Computed values

With PBEsol, we obtain for orthorhombic CsKCu2Cd2S4 (Cmm2) (remark: doubtful: the cell and its end members may not have kept one structure) a formation energy referenced to the Cmme phases of CsCuCdS2 and KCuCdS2 of 5.357 meV atom⁻¹.